We ran RPBE//rev-vdW-DF2 on the reaction SiH(CH3)3* → Si(CH3)3* + H* on Mo(110) precovered with 5.3 Br per nm² (1.12 nm² cell) (remark: the layer rearranges into a higher form than its reference, and a lower one may exist; the reactant is unbound in this method, so this means little) and found that its activation barrier relative to the adsorbed reactant is 0.44 eV.